{"compound": "gas-phase reaction HfCp2Cl2 + cyclo[OSiH2OSiH2OSiH2] → Hf(OSiH2OSiH2OSiH2Cl)Cp2Cl", "system": "second reactant: a molecular model of a siloxane ring of three Si; surface modeled: silica", "method": "PW6B95-D3(BJ)//ωB97X-D3(BJ)", "remark": "not checked against measurements", "reaction enthalpy at 298 K [kJ/mol]": -11.7}
{"compound": "Ca/Hf co-substituted wurtzite AlN with cation-site fractions of 16.7% Ca and 16.7% Hf", "system": "stress-free, one quasi-random Al32Ca8Hf8N48 cell, single domain", "method": "LDA", "remark": "the same calculation in r2SCAN+rVV10 missed its lab check", "piezoelectric constant d33 [pm/V]": 17.6, "piezoelectric constant d31 [pm/V]": -7.1, "piezoelectric constant d15 [pm/V]": -4.3, "piezoelectric constant d33,f of a clamped film (along c) [pm/V]": 9.39}
{"compound": "elementary step cyclo[C(CHCH)CHCHCHCH]* + O* -> cyclo[C(CHC)CHCHCHCH]* + OH* on the Ir(111) surface", "method": "rev-vdW-DF2", "remark": "not checked against measurements", "reaction energy (each species adsorbed separately) [eV]": 0.31}
{"compound": "In-Ga-Zn oxide (amorphous, 2:1:3 metal atomic ratio)", "system": "Zn atom (neighbours O at 1.89, 1.89 and 1.94 Å; nearest metal Zn at 2.94 Å; 2.18 Å from the defect) at an O vacancy (charge +1; the missing O was bonded to 1 In, 1 Ga and 1 Zn; nearest metals Ga at 2.0 Å, Zn at 2.2 Å, In at 2.3 Å, In at 2.9 Å and Zn at 3.2 Å)", "method": "r2SCAN", "remark": "a learned potential made the glass; this form is never the stable one in HSE06", "net s spin on the atom (in its PAW sphere) [electrons]": 0.004, "net p spin on the atom (in its PAW sphere) [electrons]": 0.010, "net d spin on the atom (in its PAW sphere) [electrons]": 0.009}
{"compound": "dissociative electron capture by gaseous CuClBr to give CuCl + Br⁻", "method": "B2GP-PLYP-D3(BJ)//ωB97X-D3(BJ)", "remark": "not checked against measurements; the double hybrid and the other functionals disagree", "thermochemical threshold energy at 0 K [eV]": -1.88}
{"compound": "HfO2, tetragonal, S.G. P42/nmc", "system": "clamped to the polar phase's (001) plane at -3% biaxial strain, in its own lowest orientation", "method": "r2SCAN", "remark": "the same calculation in r2SCAN+rVV10 missed its lab check", "energy relative to the polar Pca21 film [meV per formula unit]": 47.5}
{"compound": "beta-Si3N4", "system": "Si-site vacancy (V_Si), net spin 0 μB at charge -2 and 1 μB at charge -3", "method": "r2SCAN", "remark": "a lower electronic state was found; one vibration describes it poorly; such values missed their lab check", "Huang Rhys factor (charge -2, from the geometry of charge -3)": 16, "effective phonon energy (charge -2, along the -2/-3 configuration coordinate) [meV]": 86, "Huang Rhys factor (charge -3, from the geometry of charge -2)": 90, "effective phonon energy (charge -3, along the -2/-3 configuration coordinate) [meV]": 33}
{"compound": "reaction cyclo[CCHCHCHCH]* → cyclo[CCHCCHCH]* + H* on N-terminated ε-TaN(10-11)", "method": "harmonic transition-state theory on r2SCAN+rVV10//rev-vdW-DF2", "remark": "the same calculation in rev-vdW-DF2 missed its lab check on barriers", "log10 of the forward rate constant in s⁻¹ (200 °C)": -4.7, "log10 of the forward rate constant in s⁻¹ (300 °C)": -1.6, "log10 of the forward rate constant in s⁻¹ (400 °C)": 0.5, "log10 of the backward rate constant in s⁻¹ (300 °C, per site at unit coverages)": -0.8}
{"compound": "polar orthorhombic (Pca21) Hf0.5Zr0.5O2 with Ge on 6.25% of the cation sites", "system": "clamped to the polar phase's (001) plane at +2% biaxial strain, in its own lowest orientation, one quasi-random Hf15Zr15Ge2O64 cell", "method": "HSE06 on r2SCAN+rVV10 geometries", "remark": "not checked against measurements", "calculated band gap (counting any defect levels) [eV]": 5.62}
{"compound": "cleavage of iodine from surface-bound AlH3I, with AlH3 and I both staying adsorbed, on Al3Ta(110) terminated by aluminum", "method": "r2SCAN+rVV10//rev-vdW-DF2", "remark": "this method puts whole depositions too far uphill", "reaction energy (each species adsorbed separately) [eV]": -0.09}
{"compound": "Rh(acac)(cod) adsorbed on Rh(111) precovered with 5.1 H per nm²", "system": "1.57 nm² cell, acac: acetylacetonate, cod: 1,5-cyclooctadiene", "method": "RPBE//rev-vdW-DF2", "remark": "the same calculation in rev-vdW-DF2 missed its lab check on clean surfaces", "adsorption energy (negative if bound) [eV]": 0.65, "change in adsorption energy from the clean surface (positive if weaker) [eV]": 0.15}
{"compound": "isolated neutral Ag–Ir atom pair", "system": "lowest electronic state found, spin-unrestricted", "method": "scalar-relativistic Hartree-Fock", "remark": "unlike r2SCAN's", "net number of unpaired spins (0.7 Å apart)": 2, "net number of unpaired spins (1.2 Å apart)": 4, "net number of unpaired spins (1.3 Å apart)": 4, "net number of unpaired spins (1.6 Å apart)": 4}
{"compound": "melt-quenched amorphous InGaZnO4 (quench rate 270 K/ps)", "system": "O atom (bonded to 2 In and 1 Zn; 3.24 Å from the defect) at interstitial H (charge -1; as H on metal; nearest metals Zn at 1.6 Å, In at 2.1 Å, Ga at 2.3 Å, Ga at 2.9 Å and Ga at 3.0 Å)", "method": "r2SCAN", "remark": "such values missed their lab check; a learned potential made the glass; usually not the lowest form at this charge", "quadrupole coupling C_Q of ¹⁷O [MHz]": 4.56, "field-gradient asymmetry η": 0.38}
{"compound": "defect-free O site near the all-amorphous interface of Al2O3 on InGaZn4O7", "system": "3.7 Å into the amorphous InGaZn4O7 from interface 1, total charge +1, reaction: O-H → H on another O, sought towards the channel's middle", "method": "r2SCAN", "remark": "one path at one site in one model; the reactants have a lower arrangement; not checked against measurements", "forward barrier [eV]": 0.25, "reaction energy (final less initial state) [eV]": 0.13}
{"compound": "W", "space_group": "Im-3m", "system": "in biaxial tension in (111), equal strains in the plane, free along its normal", "method": "r2SCAN", "remark": "past the first instability in r2SCAN", "distance between the W-W neighbours that the load stretches most (at 24% biaxial strain) [Å]": 3.311}
{"compound": "the gas-phase dissociative ionization e⁻ + BrF2 → BrF⁺ + F + 2 e⁻", "method": "r2SCAN-D4//ωB97X-D3(BJ)", "remark": "not checked against measurements", "thermochemical threshold energy at 0 K [eV]": 13.25}
{"compound": "orthorhombic Hf0.5Zr0.5O2(100) film on an amorphous SiO2 substrate", "system": "interstitial H (charge -1; 4.1 Å into the orthorhombic Hf0.5Zr0.5O2 from the interface; nearest its centre are H at 0.0 Å, Hf at 2.0 Å and O at 2.1 Å) in a stack", "method": "PBEsol on HSE06 geometries", "remark": "atoms' shifts narrowly missed their lab check; one small model of the interface; the alloy is an ordered stand-in", "initial-state Hf 4f binding-energy shift caused by the defect (one atom 3.2 Å from the defect's centre) [eV]": -0.05, "initial-state O 1s binding-energy shift caused by the defect (one atom 3.4 Å from the defect's centre) [eV]": -0.22, "initial-state O 1s binding-energy shift caused by the defect (one atom 3.6 Å from the defect's centre) [eV]": -0.14}
{"compound": "electron-impact fragmentation of Ir(OH)2 gas into the positive ion Ir(OH)⁺ and the negative ion OH⁻", "method": "CCSD(T)//ωB97X-D3(BJ)", "remark": "not checked against measurements; a ground state's spin is unsure", "thermochemical threshold energy at 0 K [eV]": 11.00}
{"compound": "polar o-phase (Pca21) Hf0.5Zr0.5O2 (111) film with 5 layers of metal ions and vacuum on both sides", "system": "polar axis c, Hf and Zr in alternate planes, with 1 NH3 taken up on each face per 45 Å² cell", "method": "r2SCAN+rVV10", "remark": "not checked against measurements; includes the effect of the field from its faces' net charge", "excess stress per face along the cell's 7.14 Å edge (positive if tensile) [N/m]": 2.05, "excess stress per face perpendicular to the cell's 7.14 Å edge (positive if tensile) [N/m]": 1.47, "magnitude of the shear excess stress per face along the cell's 7.14 Å edge [N/m]": 0.45}
{"compound": "gaseous Si(SiMe3)F2", "system": "name: difluoro(trimethylsilyl)silicon", "method": "B2GP-PLYP-D3(BJ)//ωB97X-D3(BJ)", "adiabatic ionization energy [eV]": 6.71}
{"compound": "bare monoclinic ZrO2(-111)", "system": "surface O atom (bonded to 2 Zr, and to Si of the adsorbate; 0.1 Å above the adsorbate-free surface's top heavy atom) beside reacted SiH2Cl2 (split into ClH2Si (on O and Zr) and Cl (on Zr)), coverage 0.75 per nm²", "method": "PBEsol ΔSCF on r2SCAN+rVV10 geometries", "remark": "its lab check passed, but had no case like this; other products may be lower", "core-level O 1s binding energy (from the vacuum level of the adsorbate-free surface, calibrated to one measured line) [eV]": 536.48, "core-level O 1s binding-energy shift (relative to the substrate's own line) [eV]": 1.14}
{"compound": "gas-phase reaction Mg(acac)2(NHMe2) → Mg(acac)2 + HNMe2", "system": "acac: acetylacetonato", "method": "ωB97M-V//PBE0-D3(BJ)", "remark": "not checked against measurements", "bond dissociation enthalpy at 298 K [kJ/mol]": 66.9, "Gibbs energy of reaction at 298 K and 1 bar [kJ/mol]": 23, "Gibbs energy of reaction at 500 K and 1 bar [kJ/mol]": -10, "Gibbs energy of reaction at 700 K and 1 bar [kJ/mol]": -42}
{"compound": "alpha-Al2O3", "space_group": "R-3c", "system": "Tc on Al's site, charge -2, atom: Al with 6 O at 1.91 to 1.96 Å, 2.5 Å from the defect", "method": "HSE06 ΔSCF on r2SCAN geometries", "remark": "such values missed their lab check, which had only other elements", "core-level Al 2p binding-energy shift (relative to the perfect crystal) [eV]": -1.10}
{"compound": "isolated neutral Ti–Tl atom pair", "system": "lowest electronic state found, the interaction energy over the bare nuclei's repulsion", "method": "scalar-relativistic r2SCAN", "remark": "not checked against measurements; r2SCAN's free Ti atom has a configuration that isn't the lowest in CCSD(T); lacks spin-orbit coupling, which matters here", "screening function (1 Å apart)": 0.00705, "screening function (1.1 Å apart)": 0.00512, "screening function (1.2 Å apart)": 0.00373, "screening function (1.3 Å apart)": 0.00273, "screening function (1.4 Å apart)": 0.00199, "screening function (1.5 Å apart)": 0.00145}
{"compound": "gaseous AlFCl", "system": "name: chlorofluoroaluminium", "method": "ωB97M-V//ωB97X-D3(BJ)", "Al 3s share of the orbital emptied by vertical ionization [%]": 54, "Al 3p share of the orbital emptied by vertical ionization [%]": 18, "Cl 3p share of the orbital emptied by vertical ionization [%]": 15, "F 2p share of the orbital emptied by vertical ionization [%]": 6, "share of the orbital emptied by vertical ionization that lies outside the free atoms' occupied shells [%]": 6, "root-mean-square radius of the orbital emptied by vertical ionization [Å]": 1.7}
{"compound": "polar orthorhombic (Pca21) ZrO2 with Ge on 6.25% of the cation sites and uncompensated vacancies on 1.56% of the O sites", "system": "stress-free, one quasi-random Zr30Ge2O63 cell", "method": "PBEsol", "remark": "not checked against measurements", "mean static permittivity (at fixed strain)": 29.2, "mean optical permittivity": 5.54, "static permittivity along the long axis a (at fixed strain)": 27.4, "static permittivity along b (at fixed strain)": 29.7, "static permittivity along the polar axis c (at fixed strain)": 30.6}
{"compound": "LuZn3", "space_group": "Pnma", "system": "r2SCAN structure, axes b < a < c", "method": "LAK + Boltzmann transport with a constant relaxation time", "remark": "the same calculation in r2SCAN missed its lab check on Hall coefficients for a constant mean free path; a component's sign depends on the scattering that is assumed", "ordinary weak-field Hall coefficient at 295 K (negative if electron-like) (field along a) [×10⁻¹⁰ m³/C]": 5.67, "ordinary weak-field Hall coefficient at 295 K (negative if electron-like) (field along b) [×10⁻¹⁰ m³/C]": 0.113, "ordinary weak-field Hall coefficient at 295 K (negative if electron-like) (field along c) [×10⁻¹⁰ m³/C]": 4.17, "ordinary weak-field Hall coefficient at 295 K (negative if electron-like) (averaged over directions) [×10⁻¹⁰ m³/C]": 3.32}
{"compound": "pristine Mo(110)", "system": "bis(2,4-dimethylpentadienyl)ruthenium adsorbed, 1.12 nm² cell", "method": "r2SCAN+rVV10", "remark": "the adsorbed molecule has a nearly broken bond", "shortest distance from the molecule's Ru to the surface's Mo [Å]": 2.70, "shortest distance from the molecule's C to the surface's Mo [Å]": 2.27, "shortest distance from the molecule's H to the surface's Mo [Å]": 1.98, "elongation of the molecule's most stretched Ru-C bond on adsorption [%]": 61, "net Bader charge of the adsorbed molecule [e]": -2.31}
{"compound": "gas-phase dissociative electron attachment e⁻ + HfCl4(OMe2) → HfCl3(OMe2)⁻ + Cl", "method": "PBE0-D3(BJ)//ωB97X-D3(BJ)", "remark": "not checked against measurements", "thermochemical threshold energy at 0 K [eV]": 4.40}
{"compound": "pristine RuAl(110)", "system": "Si atom (in SiH; bonded to H, and to 2 Ru of the surface; one of 2 alike) of reacted Si2H6 (split into 2 × SiH (on Ru) and 4 × H (on Ru)), coverage 1.00 per nm²", "method": "RPBE ΔSCF on r2SCAN+rVV10 geometries", "remark": "not checked against measurements; other products may be lower", "core-level Si 2p3/2 binding-energy shift (relative to Si bonded to 3 H and Si in gaseous Si2H6, after adding the adsorbate-free surface's work function) [eV]": -2.80}
{"compound": "AlN", "system": "N antisite on the Al site (N_Al), net spin 1 μB at charge +3 and 0 μB at charge +2, in a metastable form at charge +2", "method": "HSE06", "remark": "such values missed their lab check", "emission width at 0 K (electron capture at charge +3) [eV]": 0.58}
{"compound": "anatase (TiO2)", "system": "complex of a substitutional F impurity at the O site and a substitutional Al impurity at the Ti site (F_O–Al_Ti), in its lowest form at each charge", "method": "DD-r2SCAN", "remark": "not checked against measurements", "lowest principal value of the elastic dipole (positive if it expands the crystal) (charge 0) [eV]": -4.0, "middle principal value of the elastic dipole (positive if it expands the crystal) (charge 0) [eV]": -3.2, "highest principal value of the elastic dipole (positive if it expands the crystal) (charge 0) [eV]": -3.2}